{"formula": "La₂CoAuN", "sg": "P4/mmm", "xc": "r2SCAN", "DOS(EF) (with SOC) [per eV per atom]": 0.56}
{"formula": "Na₃Ce₂MnS₆", "sg": "C2/m", "xc": "r2SCAN", "density of electronic states at εF [per eV per atom]": 0.86}
{"formula": "KLiMoO₄", "sg": "Cc", "xc": "r2SCAN", "V/N [A^3/atom]": 16.9}
{"formula": "YInGeS4", "sg": "P21", "xc": "r2SCAN with spin–orbit coupling", "valence-band spin splitting [meV]": 3, "conduction-band spin splitting Δc [meV]": 5}
{"formula": "Ca₂Fe₃B₅", "sg": "C2", "xc": "r2SCAN", "density of electronic states at εF [per eV per atom]": 0.22}
{"formula": "Ba₂YPtO₆", "sg": "Fm3̄m", "xc": "r2SCAN", "highest NQR transition frequency for O [MHz]": 1.82}
{"formula": "RbIBr₂", "sg": "P6₃/mmc", "xc": "HSE06", "theoretical VBM–CBM gap [eV]": 2.95}
{"formula": "NaMgAs", "sg": "P4/nmm", "xc": "r2SCAN", "avg. Bader vol. (Na) [Å3]": 10.9, "avg. Bader vol. (Mg) [Å3]": 6.7, "avg. Bader vol. (As) [Å3]": 51.1}